First-principles data

At the optB88-vdW level, the CaIn2Ir4Sn4(001) surface (space group I-42m, #121) (film 9.6 angstroms in thickness) shows a work function φ of 4.66 eV.
At the HSE06+D3(BJ) level, a sheet of AsP (space group R-3m) (2 layers) shows an electron affinity of 4.29 eV.
According to HSE06 hybrid DFT, a neutral Ta-on-Mo antisite defect (Ta_Mo) (site 5 of 5) in TaWMo14 (space group P4/mmm, #123) (supercell size: 32 atoms) has a D(E) averaged from about 0.4 eV below to about 0.4 eV above EF of 0.401 states/eV per atom.
According to MACE-MPA-0 (machine-learned potential), Rh substituting for Ir in Ca2IrInN (space group P4/mmm) (1 in 6) has a substitution energy of 0.03 eV.
According to r2SCAN meta-GGA, Mn5Co6Ge (space group Immm, #71) has a net magnetization of 1.75 μB/atom.
At the GGA-PBEsol level, FeIr2Rh (space group I4/mmm, #139) shows a D(E) averaged from about 0.2 eV below to about 0.2 eV above EF of 1.044 states/eV per atom, a ⟨vF⟩ of 3.769 10⁵ m/s, a spin polarization near EF of 6.86 %, a G_Hill of 170.4 GPa, a Young's modulus E in the Hill approximation of 428.9 GPa and an elastic stiffness coefficient c11 of 462.6 GPa.
At the HSEsol level, the (100) surface of BaZnOS (space group Pca21) (15.6 Å film) shows an ionization potential of 4.96 eV.
At the PBEsol+DMFT level, Rh2Pt3 (space group I4/mmm) shows a largest screened d-shell local moment in the paramagnetic phase of 0.223 Bohr magnetons, a highest instantaneous on-site magnetic moment of the d electrons of 1.305 Bohr magnetons and an effective mass enhancement of 1.142.